First-principles data

[HSE06 at r²SCAN's lattice] zinc-blende InP (F-43m), interstitial O, charge 0, C1 but nearly Cs symmetry (remark: the defect has a further local mode, which wasn't calculated): O–P bond length at the defect (64-site supercell, single k-point) = 1.577 Å